DFT results

formula  space group  theory  result
Th3N4  No. 166  hybrid DFT (HSE06)  calculated minimum direct band gap 2.86 eV
AgTiO(AsO4)  No. 14  r²SCAN with independent particles and HSE06's gap  electronic contribution to the relative permittivity at the independent-particle level 4.14; Abbe no. 22.0; spread in the absorption edge across light polarizations 0.08 eV; abs. coeff. (589 nm) 0.00 per μm